Calculated properties

| Compound | Theory | Theoretical energy gap [eV] | experiment |
|---|---|---|---|
| Bi2Te3-type In$_2$Te$_3$ | DFT-HSE06 | 0.00 | In2Te3 (α, F-43m): band gap = 1.1 eV (298 K) |